| Crystal | Case | Method | Remark | Result |
|---|---|---|---|---|
| amorphous In2O3 | In atom (bonded to 4 O and 1 H; to 5 O without the defect; 1.96 Å from the defect) at interstitial H (charge -1; as H on metal; nearest metals In at 1.9 Å, In at 2.0 Å, In at 2.9 Å, In at 3.3 Å and In at 3.4 Å) | LAK on r2SCAN geometries | such values missed their lab check, which had only other elements; a learned potential made the glass; the structure isn't a minimum in HSE06; usually not the lowest form at this charge; the sign means little, as η is near 1 | indium-115 quadrupolar coupling C_Q 216 MHz |
| clean β-Si3N4(0001) surface | C atom (bonded to 2 H, N and C; C-N 1.52 Å, C-C 1.52 Å; one of 3 alike) of intact adsorbed SiH2(NEt2)2, adsorption density 0.67 nm⁻² | HSE06 ΔSCF on r2SCAN+rVV10 geometries | its lab check passed, but had no case like this; the surface is metastable, as it has a lower form; partly dissociated, with a bond stretched by over 18%; at best metastable, as a reacted form is lower | C 1s core-level binding energy (CLBE, from the surface's pre-adsorption vacuum level, aligned to one measured peak) 291.52 eV |